First-principles data

NbV4MoC6 [P-6m2]; PET-OMat-S (machine-learned potential); Hill shear modulus 153.5 GPa; Young's modulus (Voigt–Reuss–Hill average) 395.2 GPa; elastic stiffness constant C11 517.5 GPa; elastic stiffness constant C12 180.5 GPa; elastic stiffness constant C13 169.0 GPa; elastic stiffness constant C33 743.3 GPa
rock salt cesium fluoride; LDA; Hill shear modulus 12.03 GPa; Young's modulus (Voigt–Reuss–Hill average) 32.27 GPa; elastic stiffness constant C11 66.98 GPa; elastic stiffness constant C12 17.34 GPa; elastic stiffness constant C44 7.06 GPa [experimental value: shear modulus = 9.61 GPa (NaCl structure, polycrystal, 298 K, Voigt-Reuss-Hill average of single-crystal constants, from single-crystal elastic constants), Young's modulus = 25.41 GPa (NaCl structure, polycrystal, 298 K, Voigt-Reuss-Hill average of single-crystal constants, from single-crystal elastic constants), C11 = 44.06 GPa (NaCl structure), C12 = 13.8 GPa (NaCl structure, single crystal, 298 K, adiabatic, ultrasonic), C44 = 7.03 GPa (NaCl structure)]